DFT results

Q: What does transition-state theory on r2SCAN+rVV10 give for Mo(CO)6 adsorbed on a full inhibitor layer of bis(dimethylamino)dimethylsilane (bound by SiMe2(NMe2)2 + H* → SiC4H12N* + C2H7N; 2.1 per nm²) on a-SiO$_{2}$ with a surface OH coverage of 4.1 per nm² (1.45 nm² supercell) (remark: not checked against measurements; one patch of a glass that a learned potential made; the slab has a lower form; with estimated vibrations)?
A: The E$_{a}$(molecular desorption, 250 °C) in the Arrhenius rate law is 0.43 eV, the log10 of the attempt frequency for molecular desorption in s⁻¹ at 250 °C is 16.4, the log10 k$_{des}$ (k$_{des}$ in s⁻¹) for desorption of the intact molecule at 150 °C is 11.2, the log10 k$_{des}$ (k$_{des}$ in s⁻¹) for desorption of the intact molecule at 250 °C is 12.2 and the log10 k$_{des}$ (k$_{des}$ in s⁻¹) for desorption of the intact molecule at 350 °C is 12.9.